Calculated properties

crystal & method & remark & reaction energy at infinite separation of the adsorbed species [eV] \\
\hline
elementary step Mo(C$_{2}$H$_{5}$)F* + * → MoF* + C$_{2}$H$_{5}$* on Mo(110) & r2SCAN+rVV10//rev-vdW-DF2 & this method puts whole depositions too far uphill & -0.03 \\
the reaction Ru(EtCp)* + O* → Ru(cyclo[C(CHCH3)CHCHCHCH])* + OH* on Ru(0001) & RPBE//rev-vdW-DF2 & this method puts whole depositions too far uphill & 1.54 \\